compound & symmetry & case & method & result \\
\hline
Ga2Ti2Sn2O9 & Pbcn & - & r²SCAN & E_f -2.34 eV atom⁻¹ \\
VTcO3 & R32 & - & r2SCAN+U & magnetic moment 0.00 μ_B/atom \\
thortveitite-type indium germanate & - & - & r2SCAN+rVV10 & ρ_calc 5.71 g/cm^3; energy above the convex hull of competing phases 33 meV atom⁻¹; cohesive energy (E_coh) 4.92 eV atom⁻¹ \\
Hf3Nb4N8 & P6_3/mmc & (10-10) surface plane & r²SCAN & γ_surf 2.47 J/m² \\
ordered Mg0.5Hg0.5Te & R3m & - & HSE & calculated band gap 1.03 eV \\
WSi2N4 & R3m & - & evGW0 from r2SCAN & smallest direct gap from eigenvalue self-consistent GW0 3.55 eV \\
Si15BC16 & P3m1 & - & r2SCANh & mean atomic volume 10.1 Å³/atom \\
CuAu6Al2 & Fmmm & - & r²SCAN & mean atomic volume 16.1 Å³/atom \\
KTaSi2O7 & P4/mbm & - & r²SCAN & ρ_calc 4.22 g/cm^3; energy above the convex hull of competing phases 0 meV atom⁻¹; cohesive energy (E_coh) 6.46 eV atom⁻¹ \\
PdMo13S26 & R3 & - & HSE06+D3 & magnetic moment 0.00 μ_B/atom \\
Ca4NbO4 & I4/mmm & - & r²SCAN & bulk modulus B0 121 GPa \\
Ni12In4N3 & Im-3m & - & r²SCAN & shear modulus 66 GPa; Young modulus 178 GPa \\
ordered ReTe1.25S0.75 & R3m & - & r2SCAN+rVV10 & E_f -0.35 eV atom⁻¹ \\
Ti4CuAu3 & P4mm & (110) surface & GGA-PBEsol & vacuum work function 4.53 eV \\
MgBeTe2 & Pna2_1 & (100) surface plane & r²SCAN & γ_surf 0.34 J/m² \\
BeCoRhO4 & P4_122 & - & HSE & calculated band gap 2.68 eV \\